Computed values

Mn3O4 (space group I41/amd) / r²SCAN+U / energy gain of noncollinear order over the lowest collinear state: 0.0 meV per magnetic atom / energy gain of noncollinear order at fixed geometry: 0.0 meV per magnetic atom / energy lowering from the most stable planar or collinear to a non-coplanar spin structure: 0.0 meV per magnetic atom / stabilisation energy of the lowest-energy order found (collinear or non-collinear) with respect to the candidate's own magnetic order: 0.0 meV per magnetic atom / net moment per magnetic atom from an unconstrained noncollinear calculation: 0.00 μB / net magnetization μ₀M with unconstrained spin directions: 0.00 T
D022 VPt3 / DFT (r2SCAN) / energy gain of noncollinear order over the lowest collinear state: 0.0 meV per magnetic atom / energy gain of noncollinear order at fixed geometry: 0.0 meV per magnetic atom / energy lowering from the most stable planar or collinear to a non-coplanar spin structure: 0.0 meV per magnetic atom / stabilisation energy of the lowest-energy order found (collinear or non-collinear) with respect to the candidate's own magnetic order: 0.0 meV per magnetic atom / net moment per magnetic atom from an unconstrained noncollinear calculation: 0.00 μB / net magnetization μ₀M with unconstrained spin directions: 0.00 T
Mn3Fe (space group Pmmm) / DFT (r2SCAN) / energy gain of noncollinear order over the lowest collinear state: 0.0 meV per magnetic atom / energy gain of noncollinear order at fixed geometry: 0.0 meV per magnetic atom / energy lowering from the most stable planar or collinear to a non-coplanar spin structure: 0.0 meV per magnetic atom / stabilisation energy of the lowest-energy order found (collinear or non-collinear) with respect to the candidate's own magnetic order: 0.0 meV per magnetic atom / net moment per magnetic atom from an unconstrained noncollinear calculation: 1.40 μB / net magnetization μ₀M with unconstrained spin directions: 1.23 T
NiAs-type iron monoantimonide / DFT (r2SCAN) / energy gain of noncollinear order over the lowest collinear state: 0.0 meV per magnetic atom / energy gain of noncollinear order at fixed geometry: 0.0 meV per magnetic atom / energy lowering from the most stable planar or collinear to a non-coplanar spin structure: 0.0 meV per magnetic atom / stabilisation energy of the lowest-energy order found (collinear or non-collinear) with respect to the candidate's own magnetic order: 0.0 meV per magnetic atom / net moment per magnetic atom from an unconstrained noncollinear calculation: 0.00 μB / net magnetization μ₀M with unconstrained spin directions: 0.00 T
Mn2FeNbO6 (space group R3, rhombohedral) / r²SCAN+U / energy gain of noncollinear order over the lowest collinear state: 0.5 meV per magnetic atom / energy gain of noncollinear order at fixed geometry: 0.0 meV per magnetic atom / energy lowering from the most stable planar or collinear to a non-coplanar spin structure: 0.0 meV per magnetic atom / stabilisation energy of the lowest-energy order found (collinear or non-collinear) with respect to the candidate's own magnetic order: 0.5 meV per magnetic atom / relative spin angle θ for the closest neighbors that are not collinear: 95 deg / net moment per magnetic atom from an unconstrained noncollinear calculation: 0.00 μB
MnCu5 (space group C2/m, monoclinic) / DFT (r2SCAN) / energy gain of noncollinear order over the lowest collinear state: 0.0 meV per magnetic atom / energy gain of noncollinear order at fixed geometry: 0.0 meV per magnetic atom / energy lowering from the most stable planar or collinear to a non-coplanar spin structure: 0.0 meV per magnetic atom / stabilisation energy of the lowest-energy order found (collinear or non-collinear) with respect to the candidate's own magnetic order: 0.0 meV per magnetic atom / net moment per magnetic atom from an unconstrained noncollinear calculation: 4.12 μB / net magnetization μ₀M with unconstrained spin directions: 0.67 T
Fe2GeO5 (space group P-1) / r²SCAN+U / energy gain of noncollinear order over the lowest collinear state: 0.0 meV per magnetic atom / energy gain of noncollinear order at fixed geometry: 0.0 meV per magnetic atom / energy lowering from the most stable planar or collinear to a non-coplanar spin structure: 0.0 meV per magnetic atom / stabilisation energy of the lowest-energy order found (collinear or non-collinear) with respect to the candidate's own magnetic order: 0.0 meV per magnetic atom / net moment per magnetic atom from an unconstrained noncollinear calculation: 0.00 μB / net magnetization μ₀M with unconstrained spin directions: 0.00 T